First-principles data

Within vdW-DF3-opt2, the potassium mercury chloride KHgCl3 [Pm-3m, cubic] is found to have a lowest zone-center optical phonon frequency (negative if imaginary) of -37.68 cm-1.